{"compound": "(NH4)2PbBiTe2F3", "space_group": "R3m", "method": "optB86b-vdW", "mean atomic volume [Å³/atom]": 15.7}
{"compound": "PbNb2O6 (lead metaniobate)", "space_group": "Amm2", "method": "r2SCAN+rVV10", "ΔHf [eV/atom]": -2.60}
{"compound": "intermetallic Ba2Pd", "space_group": "R-3m", "method": "r2SCAN", "ΔHf [eV/atom]": -0.45}
{"compound": "CrSiP2ON5", "space_group": "Cm", "method": "HSE06", "computed min. direct gap [eV]": 4.13}
{"compound": "MnPo", "space_group": "F-43m", "system": "temperature: 300", "method": "Boltzmann equation in r2SCAN+rVV10", "remark": "without scattering by spins", "average lattice thermal conductivity at room temperature (r2SCAN+rVV10) [W/m-K]": 4.29, "minimum over directions of the lattice thermal conductivity κl at room temperature from r2SCAN Boltzmann transport [W/m-K]": 4.29, "ratio of maximum to minimum directional lattice thermal conductivity at room temperature from the Boltzmann transport equation with the r2SCAN functional": 1.00}
{"compound": "lanthanum cobalt tin antimonide LaCo4Sn3Sb9", "space_group": "R3", "system": "temperature: 300, bands: hse06, doping: 19", "method": "r2SCAN's bands fitted to HSE06's (with spin-orbit coupling)", "signed HSE06+SOC energy gap of the underlying bands (negative = overlap) [eV]": 0.39}
{"compound": "KNaLiBaInTe3", "space_group": "P3m1", "method": "r2SCAN", "B0 [GPa]": 16}
{"compound": "intermetallic CaIrGa4", "space_group": "Pmma", "method": "r2SCAN", "mean atomic volume [Å³/atom]": 18.3}
{"compound": "actinium bismuth oxide AcBiO4", "space_group": "Cmc21", "method": "HSE06", "magnetic moment [μB per atom]": 0.00}
{"compound": "IrO2 (iridium oxide)", "space_group": "Pbcn", "method": "PBEsol", "resistivity of a square wire of width 8 nm at room temperature, including spin-orbit coupling [μΩ cm]": 45.7}
{"compound": "zinc cobalt sulfide ZnCoS2", "space_group": "P-4m2", "method": "HSE06", "computed Eg [eV]": 2.93}
{"compound": "lithium bismuth vanadium oxide LiBi2VO6", "space_group": "R3", "method": "r2SCAN", "shear modulus μ [GPa]": 25, "Young's modulus (Y) [GPa]": 65}
{"compound": "CdSeS", "space_group": "P213", "system": "temperature: 300", "method": "derived from AMSET without the carriers' screening of phonons (r2SCAN's bands fitted to HSE06's, with spin-orbit coupling), and from the phonons' Boltzmann equation (r2SCAN+rVV10)", "p-type zT_max at 600 K with κ_lat extrapolated from 300 K": 0.67}
{"compound": "Ti10SiO22", "space_group": "C2", "method": "r2SCANh", "ΔHf [eV/atom]": -3.30}
{"compound": "potassium bismuth indium sulfide K3Bi2InS6", "space_group": "P-3m1", "method": "HSE06", "computed Eg [eV]": 2.27}
{"compound": "titanium tantalum boride TiTaB2", "space_group": "P21/m", "method": "Meep, on r2SCAN", "image contrast of the mask's dense lines [%]": 96.7, "mask's best-focus shift between two pitches [nm]": 5.5}
{"compound": "ScZr2Pt2AgSn3", "space_group": "Imm2", "method": "HSEsol", "magnetic moment [μB per atom]": 0.00}
{"compound": "PbInTeI", "space_group": "R3m", "system": "start: r²SCAN", "method": "G₀W₀@r2SCAN", "lowest direct r2SCAN+G0W0 bandgap [eV]": 1.01, "energy of the minimum direct gap above Eg in r²SCAN-based G₀W₀ [eV]": 0.05}
{"compound": "PtSi2P2", "space_group": "C2/c", "system": "(131) surface", "method": "r2SCAN", "work function φ [eV]": 5.06}
{"compound": "bismuth telluride Bi9Te", "space_group": "C2/m", "system": "no spin", "method": "r2SCAN+rVV10", "mean atomic volume [Å³/atom]": 35.3}
{"compound": "SrAs2O6", "space_group": "P-31m", "method": "r2SCAN", "electronic contribution to the dielectric constant from r2SCAN": 3.26}
{"compound": "copper gallium sulfide Cu3GaS4", "space_group": "P2221", "method": "r2SCAN", "B0 [GPa]": 88}
{"compound": "RuAsSe", "space_group": "P21/c", "method": "HSE06", "computed Eg [eV]": 1.24}
{"compound": "GaTaO4 (gallium tantalate)", "space_group": "Pnc2", "method": "r2SCAN", "B0 [GPa]": 215}